First-principles data

baddeleyite-type hafnium oxide, Tiᵢ defect, net spin 0 μB at charge 0 and 1 μB at charge -1 | DD-r2SCAN (remark: the spin is unsure; a lower electronic state was found; from an extrapolated curve; such values missed their lab check) | structural relaxation energy of the q = -1 state from the atomic positions of the q = 0 state 1.12 eV | Huang–Rhys factor S for relaxation in charge state -1 from the geometry of charge state 0 40